Computed values

[HSE06 hybrid DFT] beta-Ca₃Al₂N₄: ΔEf = -1.2 eV per atom
[PBEsol, from the optical spectrum] Ge₃Te₂Cl₆ [P3̄], wavelength: 555, thickness: 200: Drude plasma energy ħω_p = 1.76 eV
[r²SCAN+rVV10] BiWO₄F [P2₁/c]: crystallographic density Dx = 7.59 g/cm^3, energy relative to the most stable decomposition products = 42 meV atom⁻¹, E_coh per atom = 5.49 eV per atom
[r2SCAN meta-GGA] AgCuSiTe₃ [Cc]: compression modulus = 51 GPa
[HSE06 hybrid DFT] AlSi₄C₄N [Cmc2₁]: magnetization M = 0.0 μB/atom
[HSE06 hybrid DFT] Sc₅Pt₂Au₃PbSn₂Bi₂ [Imm2]: magnetization M = 0.0 μB/atom
[r2SCAN meta-GGA] MgAl2As2 [R-3m]: ΔEf = -0.5 eV per atom
[r2SCAN meta-GGA] titanium tin oxide Ti₂Sn₃O₁₀ [Pca2₁]: shear modulus G = 90 GPa, Young's modulus (Y) = 235 GPa
[BEEF-vdW] BaIr4Si4 [I4/m]: magnetization M = 0.0 μB/atom
[phonons alone in r²SCAN, at 300 K] Ti5HgB8 [P-6m2]: electron mean free path λ at 300 K (r2SCAN) = 17.5 nm
[r²SCAN+rVV10] barium cobalt fluoride Ba₃Co₂F₁₂ [Pn3̄m]: ΔEf = -3.3 eV per atom
[r2SCAN meta-GGA] Cu₂AsPS₂(101̄0) slab [P3₁]: surface energy = 0.5 J m⁻²